Task: estimate the HSE06 result for Ag2CdGeSe2S2 in C2 (remark: doubtful: it includes the strain energy of another functional's geometry).
Answer: energy of mixing from Ag2CdGeS4 and Ag2CdGeSe4 in the I-42m structure 2.345 meV/atom